First-principles data

beta1-Cu3Al (Fm-3m, No. 225) was studied in DFT-r2SCAN, where its ε1 at 633 nm equals -13 and its Im(ε) at 633 nm equals 1.3.
Y6N3SeS2 (C2/m, No. 12) was studied in DFT-r2SCAN, where its ε1 at 633 nm equals -2.0 and its Im(ε) at 633 nm equals 4.5.
Pd5Cu4Au4 (I4/m, No. 87) was studied in DFT-r2SCAN, where its ε1 at 633 nm equals -9.3 and its Im(ε) at 633 nm equals 17.
CoPd6Cu (P4/mmm, No. 123) was studied in DFT-r2SCAN, where its ε1 at 633 nm equals -15 and its Im(ε) at 633 nm equals 21.
LaPd4S2 (P4_2/mnm, No. 136) was studied in DFT-r2SCAN, where its ε1 at 633 nm equals 6.3 and its Im(ε) at 633 nm equals 21.
Within DFT-r2SCAN, CaPt4Al6 (P-6m2, No. 187) is found to have an ε1 at 633 nm of -9.4 and an Im(ε) at 633 nm of 9.8.
Within DFT-r2SCAN, SrPd9Ge2 (I4_1/amd, No. 141) is found to have an ε1 at 633 nm of -5.6 and an Im(ε) at 633 nm of 21.
Within r2SCAN+rVV10, RbKHg2As2 (P-3m1, No. 164) is found to have an ε1 at 633 nm of 8.7 and an Im(ε) at 633 nm of 4.8.
SrMgGa (C2/m, No. 12) was studied in DFT-r2SCAN, where its ε1 at 633 nm equals -6.3 and its Im(ε) at 633 nm equals 19.
Within DFT-r2SCAN, Hf3ZrPd12 (P4/mmm, No. 123) is found to have an ε1 at 633 nm of 34 and an Im(ε) at 633 nm of 29.
Within DFT-r2SCAN, TiTaGaN (P-6m2) is found to have an ε1 at 633 nm of 5.0 and an Im(ε) at 633 nm of 19.
Nb6Ni16Ge7 (Fm-3m) was studied in DFT-r2SCAN, where its ε1 at 633 nm equals -0.80 and its Im(ε) at 633 nm equals 25.
Within DFT-r2SCAN, CaAgAs (P-62m) is found to have an ε1 at 633 nm of 15 and an Im(ε) at 633 nm of 6.2.
Within DFT-r2SCAN, Ca2HfPt4Ga3 (P-4m2) is found to have an ε1 at 633 nm of -7.4 and an Im(ε) at 633 nm of 16.
B2 ZrPd (Pm-3m) was studied in DFT-r2SCAN, where its ε1 at 633 nm equals -13 and its Im(ε) at 633 nm equals 8.7.
La2Ga (Pnma) was studied in DFT-r2SCAN, where its ε1 at 633 nm equals -3.8 and its Im(ε) at 633 nm equals 27.
Within DFT-r2SCAN, Zr6RhGe2 (P-62m, No. 189) is found to have an ε1 at 633 nm of -0.53 and an Im(ε) at 633 nm of 19.
Within DFT-r2SCAN, Ru5IrGa6 (Immm, No. 71) is found to have an ε1 at 633 nm of 2.1 and an Im(ε) at 633 nm of 5.2.
Within DFT-r2SCAN, NbGe2 (P6_222, No. 180) is found to have an ε1 at 633 nm of 19 and an Im(ε) at 633 nm of 36.
Within DFT-r2SCAN, Y3IrPd2 (Cmmm, No. 65) is found to have an ε1 at 633 nm of -5.6 and an Im(ε) at 633 nm of 9.8.
Within DFT-r2SCAN, NiCu6Au (P4/mmm) is found to have an ε1 at 633 nm of -13 and an Im(ε) at 633 nm of 15.
SrLaSe2 (R-3m, No. 166) was studied in r2SCAN+rVV10, where its ε1 at 633 nm equals 0.94 and its Im(ε) at 633 nm equals 2.1.
BaMg2Ga2 (I4/mmm, No. 139) was studied in DFT-r2SCAN, where its ε1 at 633 nm equals -5.1 and its Im(ε) at 633 nm equals 18.
Within DFT-r2SCAN, BiU2N2 (I4/mmm, No. 139) is found to have an ε1 at 633 nm of 10 and an Im(ε) at 633 nm of 14.
Within DFT-r2SCAN, Ca2Pd2Pt (Immm, No. 71) is found to have an ε1 at 633 nm of 1.2 and an Im(ε) at 633 nm of 11.
Within DFT-r2SCAN, LuFe2Si2 (I4/mmm, No. 139) is found to have an ε1 at 633 nm of 1.3 and an Im(ε) at 633 nm of 15.
Within DFT-r2SCAN, FeCoIr (I4mm, No. 107) is found to have an ε1 at 633 nm of -2.5 and an Im(ε) at 633 nm of 24.
RuRh3Al4 (Pmmm) was studied in DFT-r2SCAN, where its ε1 at 633 nm equals 1.6 and its Im(ε) at 633 nm equals 16.
Sc2CoZn (Fm-3m, No. 225) was studied in DFT-r2SCAN, where its ε1 at 633 nm equals 4.4 and its Im(ε) at 633 nm equals 18.
SrAl3Ge3 (R-3) was studied in DFT-r2SCAN, where its ε1 at 633 nm equals 10 and its Im(ε) at 633 nm equals 3.8.
Within DFT-r2SCAN, NbNiSn (F-43m) is found to have an ε1 at 633 nm of 36 and an Im(ε) at 633 nm of 13.
Ru5Rh (Amm2, No. 38) was studied in DFT-r2SCAN, where its ε1 at 633 nm equals -0.74 and its Im(ε) at 633 nm equals 54.